Simulation summary

r2SCAN gives Li5 Pb1 (space group P-3m1) a ΔHf of -0.28 eV atom⁻¹.
r2SCAN gives S2 Se1 Sn3 (space group P3_1) a ΔHf of -0.40 eV atom⁻¹.
r2SCAN predicts that zirconium monoboride (ZrB) (space group Cmcm) has a ΔHf of -0.73 eV atom⁻¹.
r2SCAN gives BaMnSbF (space group P4/nmm) a ΔHf of -2.09 eV atom⁻¹.
r2SCAN predicts that Be3 Li2 Si1 (space group P6_3/mmc) has a ΔHf of -0.06 eV atom⁻¹.
r2SCAN gives Al7 Zn1 (space group Fm-3m) a ΔHf of 0.02 eV atom⁻¹.
r2SCAN+U gives ferric oxide (Fe2O3) (space group P2_1/c) a ΔHf of -1.65 eV atom⁻¹. When Fe2O3 (R-3c) is measured, the formation enthalpy is -824.2 kJ/mol.
r2SCAN+rVV10 gives Ge1 Rb3 S3 (space group C2/m) a ΔHf of -1.08 eV atom⁻¹.